Computed values

We ran DD-PBE0 on HSE06 geometries on C on N's site next to Ge on Si's site in β-Si3N4 (space group P63/m) (charge 0, spin 1/2, on the N site with 3 Si at a mean 1.73 Å, about Cs symmetry, nucleus: Si with 4 N at 1.72 to 1.75 Å, 3.45 Å from the atom with the most spin, mean of 2 alike) and found that its net spin on the atom (in its Voronoi cell) is 0.000 electrons. We ran r2SCAN-D4//ωB97X-D3(BJ) on gaseous MnMe2 (name: dimethylmanganese) (remark: not checked against measurements) and found that its adiabatic ionization energy is 7.30 eV, its vertical electron affinity is 0.50 eV, its adiabatic electron affinity is 0.56 eV and its anion vertical detachment energy is 0.51 eV. We ran rev-vdW-DF2 on the elementary step C$_{2}$H$_{4}$* → CH$_{2}$CH* + H* over the silicon-terminated (021) facet of C49-phase TiSi$_{2}$ (axis convention a < c < b) (remark: this method missed its lab check) and found that its activation barrier from the adsorbed reactant is 0.82 eV and its energy of the transition state relative to the gas-phase reactant is -0.36 eV. When a Ga atom (neighbours O at 1.80, 1.87 and 1.90 Å; H at 1.64 Å; nearest metal Ga at 2.98 Å; 1.64 Å from the defect) at an O vacancy holding one H (charge 0; as H on metal; the missing O was bonded to 3 Ga; nearest metals Ga at 1.8 Å, Ga at 1.8 Å, Ga at 2.0 Å, Ga at 3.5 Å and Zn at 3.5 Å) in In-Ga-Zn oxide (amorphous, 1:3:2 metal atomic ratio) is calculated with HSE06 on r2SCAN geometries (remark: not checked against measurements; a learned potential made the glass; it may ionize in a larger cell; this method's Ga and In couplings were 30 to 70% too small in two measured radicals; the isotropic part lacks core polarization; this form is never the stable one in HSE06), the isotropic ⁶⁹Ga hyperfine coupling is 850 MHz, the principal ⁶⁹Ga hyperfine value (smallest in size) is 812 MHz, the principal ⁶⁹Ga hyperfine value (middle in size) is 814 MHz and the principal ⁶⁹Ga hyperfine value (largest in size) is 922 MHz. We ran r2SCAN on an unrelaxed geometry taken from a crystal on gaseous Mo(C11H19N2)3(NMe2) (C11H19N2 has SMILES CC(C)(C)c1cc(C(C)(C)C)[n-]n1) (from the crystal with space group P-1, 2 formula units per primitive cell, an ordered model of a disordered crystal) and found that its energy of the S = 0 state relative to the S = 1 state is 88 kJ/mol and its energy of the S = 2 state relative to the S = 1 state is 281 kJ/mol. When an In atom (bonded to 6 O at 2.09 to 2.34 Å) in melt-quenched amorphous InGaZnO$_{4}$ (quench rate 270 K/ps) (defect-free, quenched sample 6) is calculated with DFT (r2SCAN) (remark: such values missed their lab check, which had only other elements; a learned potential made the glass), the quadrupole coupling C_Q of ¹¹⁵In is 263 MHz and the field-gradient asymmetry η is 0.26. We ran r2SCAN+rVV10 on layered hexagonal phase of AlN containing calcium at 8.33% and zirconium at 8.33% of the cation sites, constrained to stay flat (stress-free, one quasi-random Al40Ca4Zr4N48 cell) and found that its effective coordination number of N is 4.3 and its mean bond length of N is 1.980 Å. We ran DFT (PBEsol) on polar Pca2₁ HfO$_{2}$ with cation-site fractions of 6.25% Sc and 6.25% Nb (stress-free, one quasi-random Hf28Sc2Nb2O64 cell, lowest unconstrained path found for polarization reversal in 32 formula units) (remark: not checked against measurements) and found that its switching barrier is 53.9 meV per formula unit. We ran binary-encounter-Bethe (BEB) theory on Hartree-Fock orbitals with an ωB97M-V threshold on gaseous SiMe(OSiH3) (name: methyl(siloxo)silicon) (remark: not checked against measurements) and found that its total electron-impact ionization cross section at 10 eV is 0.406 Å², its total electron-impact ionization cross section at 12 eV is 0.904 Å², its total electron-impact ionization cross section at 15 eV is 1.97 Å², its total electron-impact ionization cross section at 20 eV is 4.61 Å², its total electron-impact ionization cross section at 30 eV is 8.34 Å² and its total electron-impact ionization cross section at 50 eV is 11.1 Å². We ran transition-state theory on r2SCAN+rVV10 on Mo(C6H6)2 adsorbed on bare Pt(111) surface (1.07 nm² cell) (remark: crowded by its periodic images; its electronic state is in doubt; the adsorbed molecule has a nearly broken bond) and found that its Arrhenius activation energy of molecular desorption (250 °C) is 3.72 eV, its log10 of the prefactor of molecular desorption in s⁻¹ (250 °C) is 19.4, its log10 of the rate constant of molecular desorption in s⁻¹ (150 °C) is -24.9, its log10 of the rate constant of molecular desorption in s⁻¹ (250 °C) is -16.4, its log10 of the rate constant of molecular desorption in s⁻¹ (350 °C) is -10.7 and its log10 of the rate constant of molecular desorption in s⁻¹ (450 °C) is -6.6. We ran transition-state theory on optB88-vdW//r2SCAN+rVV10 on HfCl4 adsorbed on a full inhibitor layer of 1-octanethiol (bound by OctSH → C8H17S* + ½ H2; 6.1 per nm²), less one molecule per cell, on bare Cu(111) surface (1.48 nm² cell) (remark: not checked against measurements; with estimated vibrations) and found that its Arrhenius activation energy of molecular desorption (250 °C) is 0.65 eV, its log10 of the rate constant of molecular desorption in s⁻¹ (150 °C) is 8.7, its log10 of the rate constant of molecular desorption in s⁻¹ (250 °C) is 10.2 and its log10 of the rate constant of molecular desorption in s⁻¹ (350 °C) is 11.2. When the reaction Ru(CO)3(dmbd·H)* + H2 → RuH(CO)3* + dmbd·H2 on methylated amorphous SiO2 (a model of SiOCH), with 2.8 Si-CH3 and 1.4 OH per nm², carrying the product of O-H* + Ru(dmbd)(CO)3 → O-Ru(CO)3(dmbd·H)* (1.45 nm² cell) is calculated with rev-vdW-DF2//r2SCAN+rVV10 (remark: not checked against measurements; one patch of a glass that a learned potential made; the slab may have a lower form), the reaction energy (from the separated reactants to the adsorbed products) is 0.14 eV, the reaction energy (from the separated reactants to the separated products) is 0.85 eV and the desorption energy of the gaseous product is 0.71 eV.